Computed values

[DFT-r2SCAN] Ba2O6RuTa [P4/mmm, no. 123]: net magnetic moment μ = 0.11 Bohr magnetons per atom
[DFT-r2SCAN] CoNi3B2 [Fmm2]: net magnetic moment μ = 0.26 Bohr magnetons per atom
[DFT-PBE] vanadium monoxide (VO) [I4/mmm, no. 139], +3.6% [110]/[001] shear strain: net magnetic moment μ = 0.00 Bohr magnetons per atom
[PBE+U] Na3CoP2O8 [C2/c]: net magnetic moment μ = 0.29 Bohr magnetons per atom
[DFT-PBE] NaCr2Pd3 [Imma]: net magnetic moment μ = 0.00 Bohr magnetons per atom
[DFT-r2SCAN] CdFeO4V [Pnma, no. 62]: net magnetic moment μ = 0.00 Bohr magnetons per atom
[LAK] CaIr2Mn5 [Amm2, no. 38]: net magnetic moment μ = 2.62 Bohr magnetons per atom
[DFT-PBEsol] AlCoNi [P3m1, no. 156], using the NiIrCo cell parameters: net magnetic moment μ = 0.00 Bohr magnetons per atom